DFT results

Task: estimate the transition-state theory on r2SCAN+rVV10 result for H2 adsorbed on TiN(111), with a full layer of O in the places of the next N, and H on one O in three, carrying the product of O-H* + Mo(NMe2)4 → O-Mo(NMe2)3* + HNMe2 (0.93 nm² cell, gas at 10 Pa) (remark: not checked against measurements; the precursor's own reaction is doubtful).
Answer: log10 of the equilibrium fractional coverage by the intact molecule, ignoring reactions (250 °C) -7.7

Q: What does transition-state theory on optB88-vdW//r2SCAN+rVV10 give for tris(cyclopentadienyl)lanthanum adsorbed on a full inhibitor layer of butanethiol (bound by BuSH + OH* → C4H9S* + H2O; 3.3 per nm²) on amorphous HfO2 with 6.7 OH per nm² (1.19 nm² cell, gas at 10 Pa) (remark: not checked against measurements; one patch of a glass that a learned potential made; with estimated vibrations)?
A: The log10 of the equilibrium fractional coverage by the intact molecule, ignoring reactions (250 °C) is -1.9.

Task: estimate the transition-state theory on r2SCAN+rVV10 result for MoCl5 adsorbed on a full inhibitor layer of 1-octanethiol (bound by OctSH → C8H17S* + ½ H2; 6.1 per nm²) on bare W(110) surface (1.48 nm² cell, gas at 10 Pa) (remark: not checked against measurements; the adsorbed precursor is ionized, so this holds only at about one per cell; with estimated vibrations).
Answer: log10 of the equilibrium fractional coverage by the intact molecule, ignoring reactions (400 °C) -6.9

Task: estimate the transition-state theory on rev-vdW-DF2//r2SCAN+rVV10 result for HfCl4 adsorbed on a full inhibitor layer of CF3C2H4SH (bound by CF3C2H4SH → C3H4SF3* + ½ H2; 5.7 per nm²), less one molecule per cell, on bare Ru(0001) surface (1.57 nm² cell, gas at 10 Pa) (remark: not checked against measurements; the reference layer relaxed to a lower form; with estimated vibrations).
Answer: log10 of the equilibrium fractional coverage by the intact molecule, ignoring reactions (250 °C) -10.9

Q: What does transition-state theory on rev-vdW-DF2//r2SCAN+rVV10 give for TiI4 adsorbed on a full inhibitor layer of (dimethylamino)trimethylsilane (bound by SiMe3(NMe2) + H* → SiC3H9* + C2H7N; 2.8 per nm²) on a-SiO2 with a surface OH coverage of 4.1 per nm² (1.45 nm² cell, gas at 10 Pa) (remark: not checked against measurements; one patch of a glass that a learned potential made; the slab has a lower form; with estimated vibrations)?
A: The log10 of the equilibrium fractional coverage by the intact molecule, ignoring reactions (400 °C) is -11.4.